revTPSS run on titanium tantalum aluminum carbide Ti5TaAl2C4 in P3m1, trigonal, -1.2% biaxial strain in the (0001) plane finished: density of states within about 0.4 eV of the Fermi energy = 0.330 states/eV per atom
LDA run on Tl2InSbS4 in P-42m, tetragonal finished: volume = 26 A^3/atom
LDA run on Ni-Cu compound Ni2Cu5 in R-3m, rhombohedral, +1.2% biaxial strain in the (0001) plane finished: volume = 11 A^3/atom
PET-OMat-S (machine-learned potential) run on Cd2SbCl in R-3m, rhombohedral finished: elastic tensor component C11 = 30.93 GPa, elastic tensor component C12 = 44.19 GPa, elastic tensor component C13 = 27.24 GPa, elastic tensor component C33 = 43.04 GPa, elastic tensor component C44 = -0.92 GPa
PBEsol run on cesium sodium yttrium fluoride in Fm-3m, cubic finished: effective mass of electrons = 0.44 m₀
MACE-MPA-0 (machine-learned potential) run on orthorhombic perovskite YGaO3 finished: volume = 11 A^3/atom
r2SCAN run on rock-salt CsF in Fm-3m finished: calculated bandgap = 6.2 eV [observed: band gap 9.8 eV (single crystal, direct)]
r2SCAN run on TiTaCoAl3 in Amm2, +2.25% biaxial strain in the (010) plane finished: volume = 15 A^3/atom